Simulation summary

At the DFT (r2SCAN) level, BaScSi (P4/nmm) shows an average spin moment ms per Sc site including the moments it induces of 0.79 μB.
At the DFT (r2SCAN) level, Ti₂PdCu₂ (P4/nmm) shows a Ti 3d PDOS at EF (states/eV/Ti atom) of 0.66, a Pd 4d PDOS at EF (states/eV/Pd atom) of 0.11 and a Cu 3d PDOS at EF (states/eV/Cu atom) of 0.046.